formula & symmetry & case & theory & result \\
\hline
Nb3CO2 & P-3m1 & on the lattice of Nb3CN2 & DFT (PBEsol) & average nearest-neighbor distance 2.155 Å; average O-site bond length (6 nearest neighbors) 2.213 Å \\
Li2SrTa2Se7 & I4/mmm & on the lattice of Li2SrTa2S7 & DFT (PBE) & average nearest-neighbor distance 2.553 Å; average distance from the Se site to the atoms in its nearest-neighbour shell 2.476 Å \\